Q: What does LAK on r2SCAN geometries give for a Ga atom (bonded to 5 O at 1.85 to 2.02 Å) in amorphous InGaZnO_x (In/Ga/Zn molar ratio 2/1/1) (pristine structure from quench run 2) (remark: such values missed their lab check; a learned potential made the glass)?
A: The C_Q(⁷¹Ga) is 7.6 MHz.

Task: estimate the DFT (r2SCAN) result for a Ga atom (bonded to 4 O; 3.13 Å from the defect) at interstitial H (charge +1; as a hydroxyl; nearest metals Ga at 2.4 Å, In at 2.6 Å, In at 2.8 Å, Zn at 2.9 Å and Ga at 3.1 Å) in amorphous InGaZnO₄ quenched at 270 K/ps (remark: such values missed their lab check; a learned potential made the glass).
Answer: C_Q(⁷¹Ga) 28.8 MHz and quadrupolar asymmetry parameter ηQ 0.47